## the reaction Al(hfac)I* → AlI* + hfac* on Al-terminated θ-CuAl2(001), hfac: hexafluoroacetylacetonate
RPBE//rev-vdW-DF2 results
remark: this method puts whole depositions too far uphill; the surface itself rearranges
ΔEr (each adsorbed species calculated separately): 0.14 eV

## gas-phase dissociation AlH2Ph → AlHPh + H
CCSD(T)//ωB97X-D3(BJ) results
remark: not checked against measurements
D_0: 3.64 eV

## thermally activated (plasma-free) ALD of NiSi on NiSi(111) exposing both Ni and Si, half-cycles in the order Ni(CH₂CHCH₂)₂, Si₃H₈, doses: 10 Pa for 2 s then 100 Pa for 10 s, with 5 s purges
a mean-field microkinetic model on rev-vdW-DF2 (worse than guessing on published processes) results
remark: this model missed its lab check; growth from the precursor alone may be false; the model has no sink for the precursor's carbon, so any that stays limits growth; self-limited growth, off the film's composition, with solid C favoured
net Ni GPC at 300 °C: 2.6 atoms/nm²
net Si GPC at 300 °C: 5.2 atoms/nm²

## 3C-silicon carbide, Fe substitutional on Si, energetically preferred configuration in each charge state
DD-r²SCAN results
remark: not checked against measurements
trap level Et − Ev (0/-1): 1.14 eV
pressure derivative of the (0/-1) level position above the valence-band maximum: 9 meV/GPa
pressure coefficient of EC − ε(0/-1): -11 meV/GPa